crystal & space group & method & remark & m$_e$* [mₑ] \\
\hline
Mg3HgO4 & P3m1 & WC & doubtful: the gap is so narrow that the bands may be inverted & 0.20 \\
trigonal ordered Cs$_{0.5}$Na$_{0.5}$CdAs & P$\bar{3}$m1 & r2SCAN & - & 0.09 \\
monoclinic ordered Al$_{0.5}$In$_{1.5}$S$_2$Se & Cm & PBEsol & - & 0.26 \\
monoclinic Sc$_2$GaCu$_3$O$_6$ & C2/m & MS-B86bl & - & 0.68 \\
triclinic YAlIn$_2$F$_8$ & P$\bar{1}$ & r2SCAN & - & 1.03 \\
rhombohedral NaNCO & R3m & r2SCAN & - & 0.63 \\
trigonal MgLaCuP$_2$ & P3m1 & MVS & - & 0.55 \\
tetragonal Ga$_3$BN$_2$P$_2$ & P$\bar{4}$m2 & PBEsol & doubtful: the gap is so narrow that the bands may be inverted & 0.13 \\
tetragonal K$_2$TiBr$_4$Cl$_2$ & I4/mmm & optB88-vdW & doubtful & 1.84 \\
monoclinic B$_2$Al$_2$NP$_3$ & C2 & r2SCAN & - & 0.29 \\
Hg3GeS4 & P1 & HSE06+D3(BJ) & - & 0.45 \\
triclinic GaAl$_4$P$_4$N & P1 & PBEsol & doubtful & 0.31 \\
trigonal K$_2$InScS$_4$ & P$\bar{3}$m1 & PBEsol & - & 0.90 \\
tetragonal Ag$_2$HgGeS$_4$ & I$\bar{4}$ & optB88-vdW & doubtful: the gap is so narrow that the bands may be inverted & 0.05 \\
orthorhombic ordered Sn$_{0.1}$Si$_{0.9}$ & Imm2 & MS-B86bl & doubtful & 0.28 \\
trigonal Sr$_3$Mg$_2$Cu$_2$As$_4$ & P$\bar{3}$m1 & PBEsol & - & 0.62 \\
triclinic ordered Ga$_{0.2}$Sc$_{0.6}$Al$_{0.2}$N & P1 & PBEsol & doubtful & 5.43 \\
trigonal ordered K$_{0.5}$Na$_{0.5}$ZnSb & P$\bar{3}$m1 & PBEsol & - & 0.06 \\
triclinic MgPb$_3$Ga$_4$O$_{10}$ & P1 & r2SCAN & doubtful & 1.05 \\
beta-Sn$_3$N$_4$ & P6$_3$/m & r2SCAN & - & 0.11 \\
monoclinic HfSe$_2$Br$_2$ & C2/m & r²SCAN+D3(BJ)-ATM & - & 0.56 \\
tetragonal ordered CaSn$_{0.5}$Ge$_{0.5}$P$_2$ & I$\bar{4}$ & LDA & - & 1.26 \\
MgAu2SnTe4 & I-4 & HISS+SOC & - & 0.05 \\
cristobalite-like GeSe2 & I-42d & PBEsol & - & 0.55 \\